Q: What does HSE give for tetragonal Ba1 Hf1 O6 Pb2 in P4mm?
A: The enthalpy of formation is -2.17 eV atom⁻¹.

Q: What does GGA-PBEsol give for YScCSe in P63mc?
A: The elastic constant C33 is 231.1 GPa, the elastic constant C44 is 82.47 GPa, the ν_H is 0.227, the longitudinal wave velocity of the polycrystalline aggregate is 6.385 km/s, the S-wave velocity of the polycrystalline material is 3.796 km/s and the θ_D from elastic constants is 479.8 K.

Q: What does PBEsol+SOC give for NdPt2Zn3 in P6/mmm?
A: The total magnetic moment per atom is 0.58 μB/atom.

Q: What does r2SCAN+rVV10 give for tetragonal Ag1 Pd1 Sb4 in P4/mmm?
A: The DOS near E_F (about ±0.2 eV) is 0.404 states/eV per atom.

Task: estimate the OFR2 result for bixbyite-type nickel(III) oxide.
Answer: enthalpy of formation -0.95 eV atom⁻¹
When Ni2O3 (phase not stated) is measured, the formation enthalpy is -489.5 kJ/mol.

Q: What does r²SCAN give for monoclinic Al2 Ni1 in C2/m (+0.75% equibiaxial strain in (100))?
A: The unit cell dimension a is 13.30 angstrom, the lattice parameter b is 2.800 angstrom, the unit cell dimension c is 4.493 angstrom, the crystallographic density D_x is 4.656 g/cm³, the ⟨d_NN⟩ is 2.474 angstrom and the shortest center-to-vertex distance in the Ni coordination polyhedron is 2.442 angstrom.

Q: What does GGA-PBEsol give for hexagonal Fe1 Pb1 Ti1 in P63/mmc (remark: not the ground state; doubtful)?
A: The total magnetic moment per atom is 0.34 μB/atom.

Q: What does HSE give for tetragonal S1 Se3 Sn5 Te1 in I4mm?
A: The calculated bandgap energy is 0.15 eV.

Task: estimate the AM05 result for rhombohedral Cl1 Cs1 F6 in R-3m (remark: doubtful).
Answer: reciprocal of the direction-averaged inverse hole effective mass 6.914 m_e

Q: What does PET-OMat-S (machine-learned potential) give for hexagonal Au1 Gd1 Ge1 in P63/mmc?
A: The elastic constant C44 is 41.84 GPa, the ν_H is 0.265, the longitudinal wave velocity of the polycrystalline aggregate is 3.584 km/s, the S-wave velocity of the polycrystalline material is 2.026 km/s and the θ_D from elastic constants is 239.0 K.

Q: What does PBE0 give for hexagonal Bi1 Cl5 in P63/mmc?
A: The calculated lowest direct bandgap is 2.508 eV.

Q: What does MACE-MPA-0 (machine-learned potential) give for tetragonal Al1 Cu1 Ti4 in P4/mmm (-1.5% equibiaxial strain in (110))?
A: The cell volume per atom is 15.9 Å^3/atom.